| compound | symmetry | system | theory | remark | result |
|---|---|---|---|---|---|
| TiSi5C6 | R3 | neutral Si vacancy (site 1 of 3), 48-atom cell | DFT (r2SCAN) | - | mean outward shift of the defect site's first shell of neighbours 0.222 Å; largest shift of a host atom 0.265 Å |
| Rh5Pt2 | I4/mmm | neutral Rh vacancy (site 1 of 3), 35-atom cell, Rh-rich | DFT (r2SCAN) | - | formation energy 2.0 eV |
| PtMn | P4/mmm | W substituting for Pt, 1 in 16 | DFT (r2SCAN) | doubtful: the run may have ended in a false, metastable or unconverged electronic or spin state | density of states within about 0.4 eV of the Fermi level 0.463 states/eV per atom; largest spin moment on one atom 4.003 μB |
| scheelite-type ReRbO4 | - | - | DFT (r2SCAN) | - | volume 19 Å³ per atom |
| rock-salt RaO | - | Ra-site Cs, 1 of 16 replaced | DFT (r2SCAN) | - | lattice constant a 5.736 Å; mean distance from the doped site to its 6 nearest neighbours 3.036 Å; change in volume per atom 0.249 % |
| Cd3Zn2SeTe4 | R3m | neutral Te vacancy (site 3 of 4), 40-atom cell | DFT (LDA) | - | computed widest gap near the Fermi level 0.712 eV; computed gap between filled and empty levels 0.712 eV |
| L12 Fe3Pt | Pm-3m | Mn substituting for Fe, 1 in 24 | DFT (PBEsol) | - | density of states within about 0.4 eV of the Fermi level 1.275 states/eV per atom; spin polarisation near the Fermi level -21.80 %; net spin moment of the cell 64.92 μB; largest spin moment on one atom 2.985 μB |
| Hf4Nb2Al3C3 | C2/c | neutral C-on-Al antisite (site 1 of 2), 24-atom cell | DFT (r2SCAN) | - | density of states within about 0.4 eV of the Fermi level 0.342 states/eV per atom |
| GaMnGe | P4/nmm | Ga-site In, 1 of 8 replaced | PBEsol+DMFT | - | largest lasting moment of a d shell in the paramagnet 2.668 μB; largest instantaneous moment of a d shell 3.068 μB |
| AlNiCo2 | R3m | Al-site Zn (next to 6 Al and 6 Co), 25% Zn substitution | DFT (PBEsol) | - | lattice constant a 2.549 Å; lattice constant c 47.47 Å; mean distance from the doped site to its 12 nearest neighbours 2.550 Å; change in volume per atom -0.194 % |
| NiRu4 | Immm | - | DFT (PBEsol) | - | lowest optical phonon at the zone centre (negative if imaginary) 119.2 cm⁻¹ |
| Nb2Hf4C3N3 | P2/m | neutral Hf-on-Nb antisite defect (next to 4 C and 2 N), cell size N_atoms = 24 | PBEsol+DMFT | - | largest lasting moment of a d shell in the paramagnet 0.124 μB; largest instantaneous moment of a d shell 1.649 μB |
| Sn3Ti3Zr2Hf | Amm2 | - | MACE-MPA-0 (machine-learned potential) | - | formation energy -0.4 eV per atom |
| Sc5YP6 | C2/m | (010)-oriented surface, 11.3-Å-thick slab | N12 | - | work function 3.9 eV |
| ordered Hf0.4Zr0.4Ti0.2Se2 | Cm | ultrathin sheet, 1L | optPBE-vdW | - | electron affinity 5.4 eV |
| EuHBr | P4/nmm | (100)-oriented surface, 6.1-Å-thick slab | DFT (PBEsol) | - | distance between the film's outermost nuclei 4.265 Å; shortest distance between two atoms 2.316 Å |
| Ba2N2Cl | C2/c | - | DFT (r2SCAN) | - | volume 24 Å³ per atom |
| Ga4Au2Sc3 | C2/m | (001)-oriented surface, 14.6-Å-thick slab | hybrid DFT (HSE06) | doubtful: it includes the strain energy of another functional's geometry | surface energy 1.1 J/m² |
| ordered In0.875Al0.125 | Fm-3m | In-site Tl (next to 12 In), 1 of 28 replaced | DFT (PBEsol) | doubtful | density of states within about 0.4 eV of the Fermi level 0.571 states/eV per atom |
| HgIn6Te4 | P-1 | - | MS-PBEl | - | density of states within about 0.4 eV of the Fermi level 0.348 states/eV per atom |
| Rh7Lu4Ge6 | Im-3m | neutral Rh-site vacancy (6-fold site), 34-atom cell, chemical potentials of the pure elements | DFT (PBEsol) | - | formation energy 3.5 eV |
| TiCr2O4 | Fddd | - | DFT (r2SCAN) | - | largest spin moment on one atom 3.093 μB |
| TiSiC2 | R3m | - | DFT (r2SCAN) | - | computed widest gap near the Fermi level 1.283 eV; computed gap between filled and empty levels 1.283 eV |
| Pd9CuBi2 | P4/mmm | - | WC | - | density of states within about 0.4 eV of the Fermi level 0.674 states/eV per atom |